| crystal | symmetry | system | functional | remark | result |
|---|---|---|---|---|---|
| silicon | - | (C_Si + Crᵢ) complex, charge 0, spin 2, about Cs symmetry, nucleus: Si with 1 C at 1.91 Å and 3 Si at 2.37 to 2.42 Å, 3.8 Å from the atom with the most spin | r2SCAN on HSE06 geometries | - | N↑ − N↓ in the atom's Voronoi cell 0.024 electrons |
| 4H-silicon carbide | - | point defect Fe_Si, 4H polytype, charge +1, spin 3/2, on the hexagonal site of Si, about C3v symmetry, nucleus: Si with 4 C at 1.87 to 1.91 Å, 3.09 Å from the atom with the most spin, mean of 6 alike | HSE | the ground state is unsure | N↑ − N↓ in the atom's Voronoi cell 0.010 electrons; spin-up minus spin-down s occupation in the atom's PAW sphere 0.003 electrons; atomic p spin population ρ_p (PAW sphere) 0.006 electrons; d contribution to the site's PAW-sphere spin magnetisation -0.002 electrons |
| monoclinic HfO2 | P21/c | Mg on Hf's site next to N on O's site, charge +2, spin 1/2, on the O site with 3 Hf at a mean 2.08 Å, about C1 symmetry, nucleus: Hf with 6 O at 2.00 to 2.26 Å and 1 N at 2.61 Å, 2.61 Å from the atom with the most spin | DD-PBE0 on HSE06 geometries | - | N↑ − N↓ in the atom's Voronoi cell 0.022 electrons |